Task: estimate the SevenNet-l3i5 (machine-learned potential) result for Mg₂Pd₃Si [R3̄m, No. 166].
Answer: elastic constant C44 34.11 GPa, ν_VRH 0.336, polycrystalline longitudinal elastic wave velocity v_l 5.125 km/s, v_t (polycrystal) 2.545 km/s and Debye temperature from elastic wave velocities 335.4 K

Task: estimate the HSE06+BSE result for RbO2Cl [Cmcm] (on the lattice of CsO2Cl).
Answer: binding energy of the lowest zero-momentum exciton 3.634 eV and lowest bright exciton energy 3.401 eV

Task: estimate the BEEF-vdW result for Ti₂CN₄ [P3̄m1, No. 164].
Answer: lowest ω_opt(Γ) (< 0 if imaginary) 149.2 1/cm

Q: What does r²SCAN give for BeZn₄Se₅ [I4̄, No. 82]?
A: The lowest ω_opt(Γ) (< 0 if imaginary) is 82.95 1/cm, the average high-frequency dielectric constant is 6.232, the mean long-wavelength refractive index is 2.496 and the double refraction (n_e − n_o) is 0.003.